First-principles data

compound & symmetry & case & method & remark & result \\
\hline
Ta3Ti2W & Cmmm & - & PET-MAD-S 1.6 (machine-learned potential) & - & atomic volume 17.4 Å^3/atom \\
NiLa$_2$Sb & Amm2 & - & PBEsol & without LO-TO splitting & highest optical phonon frequency at Γ 164 cm⁻¹ \\
ZnCdMgS$_3$ & Cm & - & PET-OMAD-S (machine-learned potential) & without LO-TO splitting & highest optical phonon frequency at Γ 348 cm⁻¹ \\
ordered Sc$_{0.6}$Ga$_{0.4}$N & R$\bar{3}$m & - & PBEsol & doubtful & average κ$_L$ at 300 K 8.837 W/m-K; lattice thermal conductivity in the c direction at 300 K 5.566 W/m-K; average lattice thermal conductivity of the isotopically pure crystal at 300 K 8.885 W/m-K \\
In$_2$Ag$_3$Cu & P1 & - & PBEsol & - & ΔH$_f$ 0.00 eV/atom \\
Hf$_2$ScN$_3$ & Immm & - & r2SCAN & - & electron-phonon coupling constant λ 0.541; mean free path of electrons at 300 K 7.889 nm \\
Cu$_2$IrMg & P4/mmm & - & LDA & - & lowest zone-center optical phonon frequency (negative if imaginary) 166.3 cm⁻¹ \\
tetra-auricupride (CuAu) & - & -0.8% uniaxial deformation along [001] & N12 & doubtful: the k-mesh, or the interpolation on it, may be too coarse & E$_{strain}$ 0.338 meV per atom; uniaxial tensile stress (negative in compression) -0.469 GPa \\
Sc3AlN4 & I4/mmm & -0.5% biaxial strain in the (001) plane & mBEEF & - & E$_{strain}$ 0.608 meV per atom; mean in-plane stress (negative in compression) -2.122 GPa \\
Rb$_3$I$_2$ClF$_6$ & C2/m & - & PBEsol & - & mean clamped-ion dielectric constant 2.291; zero-frequency electronic refractive index (directional average) 1.513 \\
PbFe$_2$O$_4$ & Fd$\bar{3}$m & - & SevenNet-0 (machine-learned potential) & not the ground state & G$_H$ 18.88 GPa; isotropic Young's modulus in the Voigt–Reuss–Hill (VRH) scheme 53.34 GPa; elastic modulus C$_{11}$ 134.9 GPa; elastic modulus C$_{12}$ 85.15 GPa; elastic modulus C$_{44}$ 15.69 GPa; Poisson's ratio (Voigt–Reuss–Hill average) 0.413 \\
AlGaVTi & Pmmm & - & r2SCAN & - & D$_{calc}$ 5.505 g cm⁻³; ⟨d$_{NN}$⟩ 2.701 angstrom; cell length a 3.781 angstrom; b-axis lattice constant 3.859 angstrom; lattice parameter c 4.041 angstrom; mean distance between the vanadium site and the 12 closest atoms 2.754 angstrom \\
Ti$_3$TaSi$_4$ & Pm & - & PBEsol & - & atomic volume 14.6 Å^3/atom \\
CuCaAs & P6$_3$/mmc & - & HSE06 & doubtful & calculated direct gap E$_g$,dir 1.370 eV \\
Ga$_2$NiRh$_3$ & P$\bar{3}$m1 & [0001], [11$\bar{2}$0] shear strain component = +2.25% & rVV10 & - & DOS near E$_F$ (about ±0.2 eV) 0.833 states/eV per atom; spin polarisation near the Fermi level -40.58 %; highest spin moment of any atom 0.663 μ_B \\
WBaS$_4$ & I4$_1$/a & - & PET-OMat-S (machine-learned potential) & - & lowest zone-center optical phonon frequency (negative if imaginary) 19.93 cm⁻¹ \\